Simulation summary

- GaAl₃Ge₂O₁₀ (Pnn2, #34): r2SCAN density 4.096 g/cm³, mean distance to the nearest neighbour 1.787 Å, lattice constant a 7.960 Å, lattice constant b 8.096 Å, lattice constant c 5.736 Å, mean distance from Ga to its 5 nearest neighbours 1.979 Å
- AgK₃F₄ (P6₃/mmc, #194): r2SCAN density 3.588 g/cm³, mean distance to the nearest neighbour 2.593 Å, lattice constant a 7.146 Å, lattice constant c 6.302 Å, mean distance from Ag to its 6 nearest neighbours 2.596 Å, mean distance from K to its 6 nearest neighbours 2.596 Å
- V2IrCo2 (P4/mbm): r2SCAN density 11.38 g/cm³, mean distance to the nearest neighbour 2.365 Å, lattice constant a 6.582 Å, lattice constant c 2.776 Å, mean distance from V to its 6 nearest neighbours 2.400 Å
- Mg₃CaF₈ (Pm-3m, #221): HSE06 density 3.358 g/cm³, mean distance to the nearest neighbour 2.184 Å, lattice constant a 5.079 Å, mean distance from Ca to its 8 nearest neighbours 2.274 Å, mean distance from Mg to its 8 nearest neighbours 2.176 Å
- In₂Ga₆As₂Bi₅Sb (Fmm2, #42): r2SCAN density 6.651 g/cm³, mean distance to the nearest neighbour 2.663 Å, lattice constant a 8.816 Å, lattice constant b 8.833 Å, lattice constant c 25.19 Å, mean distance from Sb to its 4 nearest neighbours 2.735 Å
- Cd₈Mg₂S₆Te₃Se (Pm, #6): HSE06 density 4.713 g/cm³, mean distance to the nearest neighbour 2.591 Å, lattice constant a 7.445 Å, lattice constant b 4.302 Å, lattice constant c 17.80 Å, β of the conventional cell 97.98 °
- Zr₂GeSiO₈ (P2/m, #10): r2SCAN density 5.313 g/cm³, mean distance to the nearest neighbour 1.890 Å, lattice constant a 4.614 Å, lattice constant b 3.017 Å, lattice constant c 9.237 Å, β of the conventional cell 91.64 °
- Pd₂Ti₂ZrHf (I4/mmm, #139): r2SCAN density 8.986 g/cm³, mean distance to the nearest neighbour 2.814 Å, lattice constant a 4.504 Å, lattice constant c 21.07 Å, mean distance from Zr to its 14 nearest neighbours 3.078 Å, mean distance from Hf to its 14 nearest neighbours 3.079 Å